First-principles data

According to r2SCAN ΔSCF with a full core hole, the H3CO–Si(NH)(O)–O–Si–CCH surface dimer at +1% strain has an O 1s core-level shift of 0.01 eV and a ΔEB(Si 2p) of the right atom of 1.46 eV.